First-principles data

compound & system & method & remark & binding energy E$_b$ of the aluminum 2p3/2 level with respect to the vacuum level of the surface without adsorbates (calibrated to one measured line) [eV] \\
\hline
bare α-Al2O3(0001) & surface Al atom (bonded to 3 O and H; 0.3 Å above the adsorbate-free surface's top heavy atom) beside intact adsorbed SiHMe3, coverage 0.73 per nm² & r2SCAN ΔSCF on r2SCAN+rVV10 geometries & its lab check passed, but had no case like this; its calibration, in a metal, may not carry over; at best metastable, as a reacted form is lower & 78.55 \\